Computed values

MnCoSn4 (I422), (100) surface, 12.9 Å film; HSE06 (remark: doubtful: it includes the strain energy of another functional's geometry); surface energy 0.72 J/m2
Al4Ni2Ru3Nb (Amm2), (010)-oriented surface, film thickness 4.2 Å; r²SCAN; surface energy 2.29 J/m2